Computed values

DD-PBE0 on HSE06 geometries predicts that Sb on Si's site next to interstitial C in diamond cubic Si (Fd-3m) (charge 0, spin 1/2, about Cs symmetry, nucleus: Si with 4 Si at 2.33 to 2.36 Å, 3.71 Å from the atom with the most spin, mean of 2 alike) (remark: the isotropic part lacks core polarization) has an A<sub>iso</sub>(²⁹Si) of -19.7 MHz and a b(²⁹Si) (A∥ = a + 2b) of -2.96 MHz.